{"compound": "homogeneous gas-phase protolytic reaction between PtCl2(CO)2 and N2H4 producing Pt(NH2NH)Cl(CO)2 and HCl", "method": "r2SCAN-D4//ωB97X-D3(BJ)", "remark": "the same calculation in ωB97M-V missed its lab check on transition metals' reaction enthalpies", "reaction enthalpy at 298 K [kJ/mol]": 47.1}
{"compound": "reaction CH2FCH2F(g) → 2 CH2F(g)", "system": "parent molecule: 1,2-difluoroethane", "method": "B2GP-PLYP-D3(BJ)//ωB97X-D3(BJ)", "remark": "not checked against measurements", "bond dissociation energy at 0 K [eV]": 3.82}
{"compound": "the reaction Rh(Me-amd)(CO)2* + O* → Rh(CH3NC(CH3)NCH2)(CO)2* + OH* on Rh(111)", "system": "Me-amd: N,N'-dimethylacetamidinate", "method": "harmonic transition-state theory on r2SCAN+rVV10//rev-vdW-DF2", "remark": "the same calculation in rev-vdW-DF2 missed its lab check on barriers; a bond is so stretched that an adsorbate may be little more than its pieces; a ligand is bound by another atom than usual; the slab's lower magnetic state isn't used", "log10 of the backward rate constant in s⁻¹ (300 °C, per site at unit coverages)": 0.5}
{"compound": "clean TiN(100)", "system": "MoO2Cl2 adsorbed on a full inhibitor layer of trichloro(propyl)silane (bound by Si(nPr)Cl3 → SiC3H7Cl2* + Cl*; 1.7 per nm²), less one molecule per cell,, 1.78 nm² supercell, gas pressure 10 Pa", "method": "transition-state theory on r2SCAN+rVV10", "remark": "not checked against measurements; its electronic state is in doubt; with estimated vibrations", "log10 of the equilibrium fractional coverage by the intact molecule, ignoring reactions (400 °C)": 0.0}
{"compound": "Si-rich a-SiN:H with 13 at.% H (Si52N56H16 model)", "system": "reaction Si-N + NH3 → Si-NH2 + H-N of one molecule with one Si-N bond, at one 1.78 Å bond picked for a low transition state, with the attacked Si bonded to 3 N and 1 Si, and the leaving N to 3 Si at angles of 103° and 113° to the bond, at the transition state", "method": "r2SCAN+rVV10", "remark": "the glass is a bond-switching model", "Bader charge of the attacked Si [e]": 2.47, "Bader charge of the leaving N [e]": -2.14, "Bader charge of the molecule's N [e]": -1.53, "Bader charge of the transferred H [e]": 0.52}
{"compound": "gaseous WF", "method": "PBE0-D3(BJ)", "W-F distance (centre to ligand) [Å]": 1.885, "intrinsic atomic orbital charge on the central W [e]": 0.56, "Bader charge on the central W [e]": 0.69}
{"compound": "wurtzite beryllium monoxide", "system": "Cl_i defect", "method": "r2SCAN meta-GGA", "remark": "the spin is unsure; a lower state may be missing", "unpaired electrons (charge +2)": 1, "local moment on the Cl atom (charge +2, in its PAW sphere) [μB]": 0.24}
{"compound": "cubic nickel monoaluminide", "space_group": "Pm-3m, no. 221", "system": "H_i defect, lowest-energy site, H coordinated by 2 Ni, relative to gas-phase H2", "method": "PBEsol on rescaled r2SCAN geometries", "remark": "not checked against measurements", "solution energy (without zero-point energy) [eV]": 0.53, "solution energy (with zero-point energy from r2SCAN) [eV]": 0.59}
{"compound": "MoS2 monolayer with an O adatom density of 11.5 nm⁻²", "system": "1.40 nm^2 surface supercell", "method": "rev-vdW-DF2//r2SCAN+rVV10", "remark": "a rebuilt layer, which a real surface needn't reach", "shift of the vacuum level from the unmodified surface (against the potential deep in the slab) [eV]": 1.17}
{"compound": "t-Hf0.5Zr0.5O2:Al (P42/nmc) with 12.5% Al on the cation sublattice and 3.12% charge-compensating V_O on the O sublattice", "system": "epitaxial constraint: polar phase (111), biaxial strain +2%, orientation of lowest energy for this phase, 1 SQS, Hf14Zr14Al4O62", "method": "r2SCAN+rVV10", "remark": "the tetragonal cell is distorted, and is tetragonal only on average", "mean Bader charge of Al [e]": 2.58, "mean Bader charge of Hf [e]": 2.73, "mean Bader charge of Zr [e]": 2.69, "mean Bader charge of O [e]": -1.39}
{"compound": "L21 MgNi2Sn", "system": "r²SCAN geometry", "method": "r2SCAN + spin-orbit coupling + Boltzmann transport with a constant mean free path", "remark": "the same calculation in r2SCAN missed its lab check", "ordinary weak-field Hall coefficient at 295 K (negative if electron-like) [×10⁻¹⁰ m³/C]": 0.630}
{"compound": "bare TiSi2 (C54) (001)", "system": "reaction C4H10O3P* → C4H10O2P* + O* at a full inhibitor layer of butylphosphonic acid (bound by BuPO3H2 → PC4H10O3* + H*; 3.8 per nm²), simulation cell cross-section 1.57 nm²", "method": "transition-state theory on rev-vdW-DF2//r2SCAN+rVV10", "remark": "r2SCAN+rVV10 missed its lab check on layers' densities and losses; a higher saddle may lie on the way; faster ways of decomposing weren't searched; the product can fall back, so it assumes a further step that takes 1 s; the products may lie far above their lowest places; the slab has a lower form", "log10 of the net rate per site in s⁻¹, ignoring competing reactions (150 °C)": -4.1, "log10 of the net rate per site in s⁻¹, ignoring competing reactions (250 °C)": -2.4, "log10 of the net rate per site in s⁻¹, ignoring competing reactions (350 °C)": -2.0, "log10 of the net rate per site in s⁻¹, ignoring competing reactions (450 °C)": -1.7}
{"compound": "hydrogenated amorphous silicon carbonitride (SiCN:H) with 21% H (modelled as Si46N32C26H28)", "system": "one Kr atom", "method": "PBE0-D3(BJ) on r2SCAN+rVV10 geometries", "remark": "not checked against measurements; the glass is a bond-switching model; in some cells counted from a lower form of the glass", "solution energy at the lowest site (from the free gas, negative if bound, median over 5 cells) [eV]": -0.30}
{"compound": "HfZrO4", "space_group": "Pc", "system": "Fe migration by the interstitial mechanism, an ordered alloy, path: the lowest for long-range travel along one line, charge 0", "method": "HSE06 hybrid DFT", "remark": "a rival form or path lies close; the supercell may bias an open shell's anisotropy; not checked against measurements", "lowest principal value of the saddle's elastic dipole less the ground state's orientation average (positive if it expands the crystal) [eV]": -5.1, "middle principal value of the saddle's elastic dipole less the ground state's orientation average (positive if it expands the crystal) [eV]": 1.1, "highest principal value of the saddle's elastic dipole less the ground state's orientation average (positive if it expands the crystal) [eV]": 14.7}
{"compound": "reaction SeO2F2⁺(g) → SeO2F(g) + F⁺(g)", "method": "ωB97M-V//ωB97X-D3(BJ)", "remark": "not checked against measurements", "dissociation energy at 0 K [eV]": 8.15}
{"compound": "a-Al2O3 (7.2 OH/nm²)", "system": "B atom (in B2H6; bonded to 3 H, and to O of the surface) of reacted B2H6 (rearranged), surface concentration Γ = 0.90 nm⁻²", "method": "r2SCAN on r2SCAN+rVV10 geometries", "remark": "one small patch, and a learned potential made the glass; the surface is metastable, as it has a lower form; other products may be lower", "Bader charge of B (ground state) [e]": 1.95, "Bader charge of B (with the core hole, counting its charge) [e]": 0.52, "adsorbate's gain of Bader electrons with the core hole (which overstates the charge transfer)": 0.38}
{"compound": "hexagonal tungsten monocarbide", "space_group": "P-6m2, no. 187", "system": "Mn_W defect", "method": "r2SCAN meta-GGA", "Bader charge of Mn [e]": 0.90, "magnetic moment of Mn [μB]": 0.0, "relaxation volume [Å³]": -4.2, "shortest Mn-C distance [Å]": 2.16, "shortest Mn-W distance [Å]": 2.81}
{"compound": "surface step NH3* + O* → NH2* + OH* on γ-TiAl(110) terminated by Al", "method": "harmonic transition-state theory on RPBE//rev-vdW-DF2", "remark": "the surface itself rearranges", "log10 of the backward rate constant in s⁻¹ (300 °C, per site at unit coverages)": 7.1}
{"compound": "amorphous InGaZnO4 with a low mass density of 5.53 g cm⁻³", "system": "O atom (neighbours Ga at 1.85 Å (which has 4 O), Zn at 1.87 Å (3 O), Ga at 2.13 Å (5 O), In at 2.28 Å (6 O)), melt-quench model no. 3, without defects, 1 eV smearing, energy calibration from the experimental ZnO peak position", "method": "LAK with a full core hole on r2SCAN geometries", "remark": "not checked against measurements; a learned potential made the glass", "peak cross-section of the O K-edge absorption (1st of 2 peaks) [Mb]": 1.13, "peak cross-section of the O K-edge absorption (2nd of 2 peaks) [Mb]": 0.87}
{"compound": "hexagonal tantalum(III) nitride", "space_group": "P-6m2, no. 187", "system": "Si randomly substituted for Ta, Ta-site fraction 12%, overall site fraction 5.9/100", "method": "DFT (PBEsol)", "shortest distance from Si to the nearest Si [Å]": 2.15, "shortest distance from Si to the nearest Ta [Å]": 2.40, "shortest distance from Si to the nearest N [Å]": 1.75, "shortest distance from Ta to the nearest Ta [Å]": 2.78, "shortest distance from Ta to the nearest N [Å]": 2.04, "shortest distance from N to the nearest N [Å]": 2.44}
{"compound": "ZrO2:Ce (Pca2₁, Ce on 6.25% of cation sites)", "system": "(111) film, -3% epitaxial strain, one Zr30Ce2O64 SQS supercell", "method": "HSE06 on r2SCAN+rVV10 geometries", "remark": "not checked against measurements", "calculated band gap (counting any defect levels) [eV]": 4.11}
{"compound": "bare, unpassivated (-111) surface of the monoclinic polymorph of HfO2", "system": "C atom (in C2H6N; bonded to 3 H and N; C-N 1.48 Å) of the adsorbed product of the step SiMe3(NMe2) → SiMe3* + NMe2*, surface concentration Γ = 0.76 nm⁻²", "method": "r2SCAN ΔSCF on r2SCAN+rVV10 geometries", "remark": "its lab check passed, but had no case like this; the product may have lower forms", "core-level C 1s binding energy (from the vacuum level of the adsorbate-free surface, calibrated to one measured line) [eV]": 290.73}
{"compound": "polar orthorhombic (Pca21) HfO2 with Sc on 12.5% of the cation sites and F on 6.25% of the anion sites", "system": "stress-free, one quasi-random Hf28Sc4O60F4 cell, lowest unconstrained path found for polarization reversal in 32 formula units", "method": "r2SCAN+rVV10", "volume per cation site (at the transition state) [Å³]": 32.93, "calculated band gap (at the transition state) [eV]": 4.98}
{"compound": "pristine (101) facet of anatase TiO2", "system": "F atom (bonded to Ti of the surface) of reacted MoF6 (split into F5Mo (on O and Ti) and F (on Ti)), surface concentration Γ = 0.86 nm⁻²", "method": "r2SCAN ΔSCF on r2SCAN+rVV10 geometries", "remark": "not checked against measurements; other products may be lower", "core-level F 1s binding-energy shift (relative to F bonded to Mo in gaseous MoF6) [eV]": -3.68, "initial-state part of the F 1s shift (relative to F bonded to Mo in gaseous MoF6) [eV]": -2.18, "final-state (screening) part of the F 1s shift (relative to F bonded to Mo in gaseous MoF6) [eV]": -1.50}
{"compound": "platinum-electrode MIM stack, Pt(111)/a-SiO2/Pt(111)", "system": "at interface 2", "method": "DFT (PBEsol)", "remark": "one small model of the interface; the same calculation in HSE06 failed its lab check on electron barriers", "hole barrier from the Fermi level to the oxide's VBM [eV]": 2.29}
{"compound": "a single Co adatom on Cu(111) under 3% of biaxial tension", "method": "r2SCAN+rVV10", "distance to the nearest Cu atom (at the easiest hop's saddle) [Å]": 2.31, "height above the clean surface's outermost atom (at the easiest hop's saddle) [Å]": 1.75, "Bader charge (at the easiest hop's saddle) [e]": 0.17, "magnitude of its Hirshfeld spin moment (at the easiest hop's saddle) [μB]": 2.15}
{"compound": "slab of Ta-terminated rocksalt TaN(111) (11 atomic layers) sandwiched between two C11b MoSi2(110) electrodes", "system": "layers named in order from the bottom, domain matching 3:7:3 in surface cells, strain within 3.3%, close-packed rows offset in azimuth by 19° then 19° relative to the preceding layer", "method": "r2SCAN meta-GGA", "remark": "an idealized interface; a lower structure may exist", "net Bader charge per area of the lower MoSi2 [e/nm²]": -3.6, "net Bader charge per area of the TaN [e/nm²]": 7.3, "net Bader charge per area of the upper MoSi2 [e/nm²]": -3.7}
{"compound": "gas-phase electron–BCl3(PH3) collision process yielding the BCl2(PH3)⁺ fragment ion, a neutral Cl atom and 2 free electrons", "method": "PBE0-D3(BJ)//ωB97X-D3(BJ)", "remark": "not checked against measurements", "thermochemical threshold energy at 0 K [eV]": 10.59}
{"compound": "MoO2Br adsorbed on Mo(321)", "method": "rev-vdW-DF2", "remark": "some starts fell apart, so it may be short-lived", "shortest bond from adsorbate Mo to surface Mo [Å]": 2.49, "shortest bond from adsorbate Br to surface Mo [Å]": 2.68, "shortest bond from adsorbate O to surface Mo [Å]": 1.99, "Mo-Br bond length within the adsorbate [Å]": 2.64, "longest Mo-O bond length within the adsorbate [Å]": 2.07}
{"compound": "gaseous CuCl(NMe3)⁺", "system": "doublet, cation of: chloro(trimethylamine)copper", "method": "ωB97X-D3(BJ)", "Hirshfeld charge on the Cu atom [e]": 0.66, "Hirshfeld charge on the Cl atom [e]": -0.13, "Hirshfeld charge on the trimethylamine ligand [e]": 0.47, "Hirshfeld spin population on the Cu atom": 0.54, "Hirshfeld spin population on the Cl atom": 0.35, "Hirshfeld spin population on the trimethylamine ligand": 0.11}
{"compound": "monoclinic ZrO2", "space_group": "P21/c", "system": "Ti on Zr's site, charge +2, spin 1, about C1 symmetry, nucleus: Ti with 7 O at 1.89 to 2.17 Å, part of the defect, 2.11 Å from the atom with the most spin", "method": "HSE06 hybrid DFT", "remark": "not checked against measurements; a lower, rearranged state exists", "quadrupole coupling eQVzz/h of ⁴⁷Ti [MHz]": -22.0, "field-gradient asymmetry η": 0.73}
{"compound": "WC-type ruthenium monocarbide", "method": "rev-vdW-DF2", "remark": "has imaginary modes", "volume [Å³/atom]": 9.8}